Calculated properties

At the r2SCAN+rVV10 level, a top Zr atom (originally bonded to 6 F) carrying 2 HCOO (the surface has 2 F fewer) on β-ZrF₄(100) surface (1.54 nm² cell) shows an atoms-in-molecules (AIM) Bader charge of Zr of 2.89 e, a total Bader charge on the ligands of -1.33 e, a displacement of the Zr atom toward the vacuum of 0.12 Å, a bond length from the Zr atom to its nearest bonded surface atom of 2.10 Å and a number of surface atoms still bonded to the Zr atom of 5.